{"compound": "SrAg4Si2", "space_group": "Cmmm, #65", "method": "DFT (r2SCAN)", "shear modulus [GPa]": 34.9, "Young's modulus [GPa]": 92}
{"compound": "vacancy-ordered double perovskite Rb2TiCl6", "space_group": "Fm-3m, #225", "method": "r²SCAN+rVV10", "shear modulus [GPa]": 10, "Young's modulus [GPa]": 26}
{"compound": "cubic CsLiMoO4", "method": "DFT (r2SCAN)", "shear modulus [GPa]": 13.7, "Young's modulus [GPa]": 37}
{"compound": "Be2B2O5", "space_group": "C2/c", "method": "DFT (r2SCAN)", "shear modulus [GPa]": 68, "Young's modulus [GPa]": 172}
{"compound": "V2BeB2", "space_group": "P4/mbm, #127", "method": "DFT (r2SCAN)", "shear modulus [GPa]": 173, "Young's modulus [GPa]": 420}
{"compound": "ErCo2B2", "space_group": "P-1, #2", "method": "DFT (PBE)", "shear modulus [GPa]": 78.4, "Young's modulus [GPa]": 204}
{"compound": "InIrS3", "space_group": "P21/c", "method": "DFT (r2SCAN)", "shear modulus [GPa]": 51, "Young's modulus [GPa]": 134}
{"compound": "MgUF6", "space_group": "R-3, #148", "method": "r²SCAN+rVV10", "shear modulus [GPa]": 20, "Young's modulus [GPa]": 48}
{"compound": "L12 Zr3Al", "method": "DFT (r2SCAN)", "shear modulus [GPa]": 59, "Young's modulus [GPa]": 149, "experimental value": "Young's modulus = 135 GPa (L1_2)"}
{"compound": "RaWO4", "space_group": "P4/nbm, #125", "system": "spin polarization neglected", "method": "DFT (r2SCAN)", "shear modulus [GPa]": 21.8, "Young's modulus [GPa]": 57.8}
{"compound": "NiNbSe2", "space_group": "P63/mmc, #194", "method": "DFT (PBE)", "shear modulus [GPa]": 51, "Young's modulus [GPa]": 134}
{"compound": "Cs2Zn3S4", "space_group": "Ibam, #72", "method": "r²SCAN+rVV10", "shear modulus [GPa]": 21, "Young's modulus [GPa]": 52}